Simulation summary

[DFT-PBEsol] Pd9Ni2Te (P4/mmm), neutral Te-on-Pd antisite (site 4 of 4), 24-atom cell: mean outward shift of the defect site's first shell of neighbours = 0.048 Å, largest shift of a host atom = 0.242 Å
[DFT-r2SCAN] Cu2ZnI4 (I-42m, no. 121), neutral V(I) defect, calculated in a cell of 35 atoms: mean outward shift of the defect site's first shell of neighbours = 0.326 Å, largest shift of a host atom = 0.708 Å
[DFT-r2SCAN] RhCoNiAl (I-4m2, no. 119), neutral V(Ni) defect, calculated in a cell of 32 atoms: mean outward shift of the defect site's first shell of neighbours = -0.004 Å, largest shift of a host atom = 0.028 Å
[DFT-r2SCAN] LaNi3Cu (Imma, no. 74), neutral V(Ni) defect (6-fold site), calculated in a cell of 30 atoms: mean outward shift of the defect site's first shell of neighbours = -0.053 Å, largest shift of a host atom = 0.116 Å
[DFT-r2SCAN] NiPS (Pca21, no. 29), neutral S(P) defect, calculated in a cell of 24 atoms: mean outward shift of the defect site's first shell of neighbours = 0.017 Å, largest shift of a host atom = 0.032 Å
[rVV10] TeI4 (P-1), neutral I vacancy (site 4 of 4), 30-atom cell: mean outward shift of the defect site's first shell of neighbours = -0.021 Å, largest shift of a host atom = 0.186 Å
[DFT-r2SCAN] Zr3Ti3GaSb2 (P-62m, no. 189), neutral Ti(Sb) defect, calculated in a cell of 27 atoms: mean outward shift of the defect site's first shell of neighbours = -0.045 Å, largest shift of a host atom = 0.096 Å
[DFT-r2SCAN] Cd4S2SeTe (Amm2, no. 38), neutral Cd(Te) defect, calculated in a cell of 32 atoms: mean outward shift of the defect site's first shell of neighbours = -0.069 Å, largest shift of a host atom = 0.759 Å